First-principles data

When the gas-phase reaction AlMeCl2(py) → AlMeCl2 + pyridine (py: pyridine) is calculated with a collision-limit estimate on CCSD(T)//PBE0-D3(BJ) (remark: not checked against measurements), the log₁₀ of the upper-bound high-pressure-limit rate coefficient in s⁻¹ at 200 °C is 2.8, the log₁₀ of the upper-bound high-pressure-limit rate coefficient in s⁻¹ at 300 °C is 5.6 and the log₁₀ of the upper-bound high-pressure-limit rate coefficient in s⁻¹ at 400 °C is 7.5.
When the gas-phase reaction Ru(CO)4 → Ru(CO)3 + CO is calculated with a collision-limit estimate on PBE0-D3(BJ) (remark: not checked against measurements), the log₁₀ of the upper-bound high-pressure-limit rate coefficient in s⁻¹ at 200 °C is -1.6 and the log₁₀ of the upper-bound high-pressure-limit rate coefficient in s⁻¹ at 300 °C is 1.9.
We ran a collision-limit estimate on CCSD(T)//PBE0-D3(BJ) on the gas-phase reaction HfCpMe3 → HfCpMe2 + Me (remark: not checked against measurements) and found that its log₁₀ of the upper-bound high-pressure-limit rate coefficient in s⁻¹ at 200 °C is -17.8, its log₁₀ of the upper-bound high-pressure-limit rate coefficient in s⁻¹ at 300 °C is -11.6 and its log₁₀ of the upper-bound high-pressure-limit rate coefficient in s⁻¹ at 400 °C is -7.3.
We ran a collision-limit estimate on r2SCAN-D4//PBE0-D3(BJ) on the gas-phase reaction Cr(CO)5(CNMe) → Cr(CO)4(CNMe) + CO (CNMe: methyl isocyanide) (remark: not checked against measurements) and found that its log₁₀ of the upper-bound high-pressure-limit rate coefficient in s⁻¹ at 200 °C is -1.7, its log₁₀ of the upper-bound high-pressure-limit rate coefficient in s⁻¹ at 300 °C is 1.9 and its log₁₀ of the upper-bound high-pressure-limit rate coefficient in s⁻¹ at 400 °C is 4.4.
When the gas-phase reaction MoCl4(NCMe)2 → MoCl3(NCMe)2 + Cl (NCMe: acetonitrile) is calculated with a collision-limit estimate on r2SCAN-D4//PBE0-D3(BJ) (remark: not checked against measurements; a ground state's spin is unsure), the log₁₀ of the upper-bound high-pressure-limit rate coefficient in s⁻¹ at 200 °C is -15.5, the log₁₀ of the upper-bound high-pressure-limit rate coefficient in s⁻¹ at 300 °C is -9.7 and the log₁₀ of the upper-bound high-pressure-limit rate coefficient in s⁻¹ at 400 °C is -5.7.
We ran a collision-limit estimate on PBE0-D3(BJ) on the gas-phase reaction Ti(OMe)4 → Ti(OMe)3 + OMe (remark: not checked against measurements) and found that its log₁₀ of the upper-bound high-pressure-limit rate coefficient in s⁻¹ at 200 °C is -21.3, its log₁₀ of the upper-bound high-pressure-limit rate coefficient in s⁻¹ at 300 °C is -14.1 and its log₁₀ of the upper-bound high-pressure-limit rate coefficient in s⁻¹ at 400 °C is -9.1.
We ran a collision-limit estimate on ωB97M-V//PBE0-D3(BJ) on the gas-phase reaction Ti(OMe)3(OiPr) → Ti(OMe)3 + OiPr (remark: not checked against measurements; unsure, as CCSD(T) disagrees) and found that its log₁₀ of the upper-bound high-pressure-limit rate coefficient in s⁻¹ at 200 °C is -22.3, its log₁₀ of the upper-bound high-pressure-limit rate coefficient in s⁻¹ at 300 °C is -14.9 and its log₁₀ of the upper-bound high-pressure-limit rate coefficient in s⁻¹ at 400 °C is -9.6.
When the gas-phase reaction Fe(Me-amd)3 → Fe(Me-amd)2 + Me-amd (Me-amd: N,N'-dimethylacetamidinato) is calculated with a collision-limit estimate on ωB97M-V//PBE0-D3(BJ) (remark: not checked against measurements; a ground state's spin is unsure), the log₁₀ of the upper-bound high-pressure-limit rate coefficient in s⁻¹ at 200 °C is 0.7.